DFT results

## monoclinic AlGa3Sn4Te4 in Pm
rVV10 results
mean Ga–neighbor distance (4 nearest neighbors): 2.771 Å
mean Al–neighbor distance (4 nearest neighbors): 2.739 Å

## orthorhombic Al3GaSb2As2 in Amm2
HSE06 results
mean Ga–neighbor distance (4 nearest neighbors): 2.585 Å

## monoclinic KGaSe2 in C2/c
PBEsol results
mean Ga–neighbor distance (4 nearest neighbors): 2.437 Å

## monoclinic Ag4AlGaB2S8 in C2
HSE06 results
mean Ga–neighbor distance (4 nearest neighbors): 2.294 Å
mean Al–neighbor distance (4 nearest neighbors): 2.266 Å

## monoclinic In2Ga2Se3Te in Pm
r²SCAN+D3(BJ) results
mean Ga–neighbor distance (4 nearest neighbors): 2.534 Å

## triclinic Ag4AlGa3Se8 in P1
HSE06 results
mean Ga–neighbor distance (4 nearest neighbors): 2.425 Å

## triclinic InAlGaAs2Sb in P1
r2SCAN results
mean Ga–neighbor distance (4 nearest neighbors): 2.539 Å

## monoclinic InGaAlTe3 in Cm
HSE06+D3 results
mean Ga–neighbor distance (4 nearest neighbors): 2.665 Å
mean In–neighbor distance (4 nearest neighbors): 2.786 Å

## monoclinic In3Ga2SbAs4 in Cm
r2SCAN results
mean Ga–neighbor distance (4 nearest neighbors): 2.516 Å

## monoclinic InAlGaSe3 in Cm
HSE06+D3 results
mean Ga–neighbor distance (4 nearest neighbors): 2.500 Å
mean Al–neighbor distance (4 nearest neighbors): 2.473 Å

## monoclinic AlGaSSe2 in Cc
r2SCAN results
mean Ga–neighbor distance (4 nearest neighbors): 2.392 Å
mean Al–neighbor distance (4 nearest neighbors): 2.368 Å

## monoclinic AlGa3P2Sb2 in Pm
r2SCAN results
mean Ga–neighbor distance (4 nearest neighbors): 2.523 Å
mean Al–neighbor distance (4 nearest neighbors): 2.488 Å

## Ga2Al3O8 in C2/m
r2SCAN results
mean Ga–neighbor distance (4 nearest neighbors): 1.857 Å

## triclinic Ag4Al3GaSe8 in P1
HSE06 results
mean Ga–neighbor distance (4 nearest neighbors): 2.423 Å

## monoclinic Ga3P2Sb in Cm
r2SCAN results
mean Ga–neighbor distance (4 nearest neighbors): 2.462 Å

## HgAlGa3Sb4Te in Pm
r2SCAN results
mean Ga–neighbor distance (4 nearest neighbors): 2.669 Å
mean Al–neighbor distance (4 nearest neighbors): 2.670 Å